Computed values

| Crystal | Symmetry | Theory | V_zz at the Ta nucleus [×10²¹ V/m²] | Ta-site field-gradient asymmetry parameter | Ta quadrupolar coupling constant C_Q (absolute value) [MHz] | Highest nuclear quadrupole resonance frequency of tantalum [MHz] | V_zz at the Te nucleus [×10²¹ V/m²] | Te-site field-gradient asymmetry parameter |
|---|---|---|---|---|---|---|---|---|
| tetragonal Ta2Pd9Te | P4/mmm, tetragonal | r2SCAN | 1.54 | 0.00 | 118 | 25.3 | 2.52 | 0.00 |